Calculated properties

[optB88-vdW] TaWO4 (Cm), sheet, 2-layer slab: DOS within ~0.2 eV of EF = 0.345 states/eV per atom
[N12] Sc3PdCu8 (P3m1), neutral Sc vacancy (V_Sc) (next to 12 Cu, 3 Pd and 1 Sc), 36-atom supercell, referenced to the pure elements (remark: doubtful: it includes the strain energy of another functional's geometry): E_form = 3.30 eV
[PET-MAD-S 1.6 (machine-learned potential)] Sn6CuAg5 (R-3): modulus of rigidity (Hill average) = 11.66 GPa, Young's modulus (Voigt–Reuss–Hill average) = 32.97 GPa, frequency of the highest optical mode at Γ in the computed cell = 188.1 cm⁻¹, Poisson's ratio (Voigt–Reuss–Hill average) = 0.414, polycrystalline longitudinal sound velocity = 3.134 km s⁻¹, transverse wave speed cT in a polycrystalline solid = 1.201 km s⁻¹
[ωB97X] Mg2SnSiN4 (P21): calculated largest Eg near the Fermi energy = 8.747 eV, calculated gap between the highest occupied and lowest unoccupied levels = 8.747 eV
[DFT-r2SCAN] Sc3Fe2Co7 (R-3m), Os replacing Fe (Os_Fe), on 1 of 6 sublattice sites (remark: doubtful: it includes the strain energy of another functional's geometry): energy of substitution = 0.54 eV
[PBEsol+D3] Ga6P3As2Sb (Pm), neutral Ga vacancy (V_Ga) (site 1 of 6), supercell of 24 atoms (remark: doubtful: the moment doesn't fit the electron count, so bands are partly filled on this k-mesh): cell spin magnetic moment = 0.767 μB, highest spin moment of any atom = 0.092 μB
[r2SCAN+rVV10] ZrS3 (P21/m), Mn replacing S (Mn_S) (site 1 of 3), on 1 of 24 sublattice sites (remark: doubtful: the moment doesn't fit the electron count, so bands are partly filled on this k-mesh): cell spin magnetic moment = 4.419 μB, highest spin moment of any atom = 4.158 μB
[HSEsol] Ta6GaSb (Pm-3): DOS within ~0.4 eV of EF = 0.804 states/eV per atom
[PET-OMAD-S (machine-learned potential)] In3La2YGa3 (Amm2): modulus of rigidity (Hill average) = 26.04 GPa, Young's modulus (Voigt–Reuss–Hill average) = 68.39 GPa, frequency of the highest optical mode at Γ in the computed cell = 196.2 cm⁻¹, excess enthalpy over a mechanical mixture of P-62m InYGa and P-62m InLaGa = 7.924 meV atom⁻¹, Poisson's ratio (Voigt–Reuss–Hill average) = 0.313, polycrystalline longitudinal sound velocity = 3.665 km s⁻¹
[EV93] Cu2Ti3O8 (C2/m), Zr substituting for Ti (site 1 of 2), 1 in 6 (remark: not the ground state): cell spin magnetic moment = 3.995 μB, highest spin moment of any atom = 0.610 μB
[DFT-HSE06] In2Ga4AsSb5 (P3m1), Se replacing Sb (Se_Sb) (site 3 of 5), on 1 of 15 sublattice sites (remark: doubtful: it includes the strain energy of another functional's geometry): energy of substitution = -0.24 eV
[DFT-PBEsol] Zr3In4 (P4/mbm): DOS within ~0.4 eV of EF = 0.711 states/eV per atom
[HISS] VAu (P21/m): DOS within ~0.2 eV of EF = 0.513 states/eV per atom, mean magnitude of the group velocity on the Fermi surface = 5.268 10⁵ m/s
[r2SCAN+rVV10] LiMgCl2Br (P21/m): mh* (harmonic average over directions) = 1.398 m_e
[DFT-r2SCAN] IrCo2Al (P4/mmm), (110) surface, slab thickness = 7.4 Å: net spin moment = 1.01 Bohr magnetons per atom
[vdW-DF2] GaAl3AsP2Bi (Cm): modulus of rigidity (Hill average) = 35.16 GPa, Young's modulus (Voigt–Reuss–Hill average) = 86.12 GPa, frequency of the highest optical mode at Γ in the computed cell = 360.0 cm⁻¹, Poisson's ratio (Voigt–Reuss–Hill average) = 0.225, polycrystalline longitudinal sound velocity = 4.969 km s⁻¹, transverse wave speed cT in a polycrystalline solid = 2.960 km s⁻¹